DFT results

Within PET-OMat-S (machine-learned potential), NaLiNb2O6 in R3 (-1.2% biaxial strain in the (0001) plane) is found to have an energy difference ΔE with respect to the unstrained lattice of 1.933 meV atom⁻¹ and a mean in-plane stress (negative in compression) of -2.228 GPa.
orthorhombic Hf₃O₈Ti in Amm2, No. 38 was studied in GGA-PBEsol, where its a-axis lattice constant equals 3.512 angstrom, its b equals 7.019 angstrom, its cell length c equals 10.27 angstrom, its crystallographic density Dx equals 9.336 g/cm^3 and its mean nearest-neighbour distance equals 1.998 angstrom.
Within GGA-PBEsol, Zr2N2O in P21/m (+3% biaxial strain in the (001) plane) is found to have a calculated minimum vertical band gap of 1.521 eV.
Within rev-vdW-DF2, rhombohedral C₄GePb₂Si₃ in R3m, No. 160 is found to have a density of states N(E) averaged over approximately EF ± 0.2 eV of 0.162 states/eV per atom.